First-principles data

HSE run on Sn-alloyed polar Pca2₁ Hf0.5Zr0.5O2 with Sn on 6.25% of cation sites, stress-free, one quasi-random Hf15Zr15Sn2O64 cell (remark: not checked against measurements) finished: direction-averaged optical permittivity = 4.53
GGA-PBEsol run on Y-doped, O-deficient tetragonal HfO2 (P42/nmc) with Y on 6.25% of cation sites and compensating vacancies on 1.56% of O sites, clamped to the polar phase's (001) plane at -3% biaxial strain, in its own lowest orientation, one quasi-random Hf30Y2O63 cell (remark: not checked against measurements) finished: direction-averaged optical permittivity = 5.13
HSE run on Lu-doped, O-deficient tetragonal Hf0.5Zr0.5O2 (P42/nmc) with Lu on 6.25% of cation sites and compensating vacancies on 1.56% of O sites, stress-free, one quasi-random Hf15Zr15Lu2O63 cell (remark: not checked against measurements) finished: direction-averaged optical permittivity = 4.55
r2SCAN+rVV10 run on La,Ce-codoped t-ZrO2 (P42/nmc) with 12.5% La and 6.25% Ce on the cation sublattice and 3.12% of O sites vacant for charge compensation, stress-free, one quasi-random Zr26La4Ce2O62 cell (remark: not checked against measurements; the tetragonal cell is distorted, and is tetragonal only on average) finished: direction-averaged optical permittivity = 5.12
HSE run on orthorhombic Pca2_1 Hf0.5Zr0.5O2 with La and Y on 3.12% and 3.12% of the cation sites and compensating V_O on 1.56% of the O sites, stress-free, one quasi-random Hf15Zr15LaYO63 cell (remark: not checked against measurements) finished: direction-averaged optical permittivity = 4.51
HSE run on polar orthorhombic (Pca21) ZrO2 with Sb on 6.25% of the cation sites and compensating vacancies on 1.56% of the O sites, stress-free, one quasi-random Zr30Sb2O63 cell (remark: not checked against measurements) finished: direction-averaged optical permittivity = 4.78
r²SCAN run on monoclinic (P21/c) Hf0.5Zr0.5O2 with Ba on 3.12% of the cation sites and compensating vacancies on 1.56% of the O sites, clamped to the polar phase's (111) plane at 0% biaxial strain, in its own lowest orientation, one quasi-random Zr16Hf15BaO63 cell (remark: not checked against measurements) finished: direction-averaged optical permittivity = 4.67
HSE run on monoclinic Hf0.5Zr0.5O2, space group P21/c, stress-free, one quasi-random Hf16Zr16O64 cell (remark: not checked against measurements) finished: direction-averaged optical permittivity = 4.39
r²SCAN run on polar orthorhombic (Pca21) HfO2 with In on 12.5% of the cation sites and Nb on 12.5% of the cation sites, stress-free, one quasi-random Hf24In4Nb4O64 cell (remark: not checked against measurements) finished: direction-averaged optical permittivity = 4.90
GGA-PBEsol run on Gd-doped, O-deficient tetragonal Hf0.5Zr0.5O2 (P42/nmc) with Gd on 6.25% of cation sites and compensating vacancies on 1.56% of O sites, clamped to the polar phase's (111) plane at -2% biaxial strain, in its own lowest orientation, one quasi-random Hf15Zr15Gd2O63 cell (remark: not checked against measurements; the tetragonal cell is distorted, and is tetragonal only on average) finished: direction-averaged optical permittivity = 5.23
HSE run on tetragonal P42/nmc Hf0.5Zr0.5O2 with V substituting 6.25% of the cation sites and N substituting 3.12% of the anion sites, stress-free, one quasi-random Hf15Zr15V2O62N2 cell (remark: not checked against measurements; the tetragonal cell is distorted, and is tetragonal only on average; the cell is held, and may deform if free) finished: direction-averaged optical permittivity = 4.73
r²SCAN run on tetragonal (P42/nmc) HfO2 with Sr on 3.12% of the cation sites and compensating vacancies on 1.56% of the O sites, clamped to the polar phase's (111) plane at +3% biaxial strain, in its own lowest orientation, one quasi-random Hf31SrO63 cell (remark: not checked against measurements; the tetragonal cell is distorted, and is tetragonal only on average) finished: direction-averaged optical permittivity = 4.63
DFT-LDA run on titanium-doped ZrO2, monoclinic P21/c polymorph, 37.5% cation-site doping, stress-free, one quasi-random Zr20Ti12O64 cell (remark: not checked against measurements) finished: direction-averaged optical permittivity = 6.08
GGA-PBEsol run on Ti-doped t-Hf0.5Zr0.5O2 (P42/nmc, 6.25% Ti on cation sites), clamped to the polar phase's (111) plane at -1% biaxial strain, in its own lowest orientation, one quasi-random Hf15Zr15Ti2O64 cell (remark: not checked against measurements; the tetragonal cell is distorted, and is tetragonal only on average) finished: direction-averaged optical permittivity = 5.37
r2SCAN+rVV10 run on tetragonal (P42/nmc) Hf0.5Zr0.5O2 with Y on 12.5% of the cation sites, Ge on 6.25% of the cation sites and compensating vacancies on 3.12% of the O sites, stress-free, one quasi-random Hf13Zr13Y4Ge2O62 cell (remark: not checked against measurements; the tetragonal cell is distorted, and is tetragonal only on average) finished: direction-averaged optical permittivity = 4.74
r2SCAN+rVV10 run on Ti-doped t-HfO2 (P42/nmc, 12.5% Ti on cation sites), stress-free, one quasi-random Hf28Ti4O64 cell (remark: not checked against measurements; the tetragonal cell is distorted, and is tetragonal only on average; the cell is held, and may deform if free; the atoms moved further after the cell was relaxed, which leaves some stress) finished: direction-averaged optical permittivity = 4.91